Computed values

Compound  Symmetry  Case  Method  Remark  Shortest Sb nearest-neighbour distance [angstrom]  Longest Sb bond length in the first coordination shell [angstrom]
InGa₃Sb₄  Pm  -  DFT (PBE)  -  2.661  2.853
dimanganese antimonide  P4/nmm  +4.5% shear strain between [001] and [110]  DFT (PBEsol)  not the ground state  2.644  2.749
Ge2Sb2Se2Te3  Cm  -  DFT (PBEsol)  -  2.829  3.089
OsCoSb₄  P2/m  -  DFT-LDA  -  2.492  2.899